Calculated properties

Compound; Space group; Method; Result
Rb2MgSnCl6; Fm-3m; r2SCAN; r²SCAN energy gap without spin-orbit interaction 3.41 eV
Au₂Sr₆N₃Cl; P3̄m1, #164; r2SCAN shifted to the HSE06 gap; "ordinary refractive index at 589 nm 3.14; RI at 589 nm (along c) 3.57"